Computed values

compound, space group, system, functional, remark, result
InGaZnO4, P2/m, "N on O's site next to Zn on Ga's site, Ga and Zn ordered in rows, charge +1, spin 1/2, on the O site with 2 Ga and 2 Zn at a mean 1.99 Å, about Cs symmetry, nucleus: O with 1 N at 1.35 Å and 1 In at 2.14 Å, 1.35 Å from the atom with the most spin", DD-PBE0 on HSE06 geometries, this charge is never the stable one, "¹⁷O isotropic hyperfine coupling constant -33.5 MHz; oxygen-17 anisotropic hyperfine constant b, defined by A∥ = a + 2b -58.8 MHz; electric quadrupole interaction constant eQV_zz/h of O-17 -11.1 MHz; Voronoi spin population of the atom 0.336 electrons"
m-hafnium(IV) oxide, -, "substitutional Co on the Hf site (Co_{Hf}), charge 0, spin 5/2, about C1 symmetry, nucleus: O with 1 Co at 2.13 Å and 2 Hf at 2.22 to 2.25 Å, 2.13 Å from the atom with the most spin", HSE06, "a lower, rearranged state exists", "¹⁷O isotropic hyperfine coupling constant -18.3 MHz; oxygen-17 anisotropic hyperfine constant b, defined by A∥ = a + 2b -24.0 MHz; electric quadrupole interaction constant eQV_zz/h of O-17 -14.1 MHz; quadrupolar asymmetry parameter η_Q 0.23; Voronoi spin population of the atom 0.917 electrons; l = 0 projected spin population in the atom's PAW sphere 0.017 electrons"